Calculated properties

hybrid DFT (HSE06) gives a neutral P vacancy (V_P) in wurtzite AlP (36-atom host supercell) a maximum site-projected spin moment of 0.131 Bohr magnetons.
DFT (PBE) predicts that K2MnV2O7 (P-421m) has a maximum site-projected spin moment of 4.634 Bohr magnetons.